We ran PET-MAD-S 1.6+D3(BJ) (machine-learned potential) on C5As4 (R3c) (remark: doubtful: the cell is unstable against strain in DFT) and found that its elastic constant C44 is 6.98 GPa and its Voigt-Reuss-Hill Poisson ratio ν_VRH is 0.096.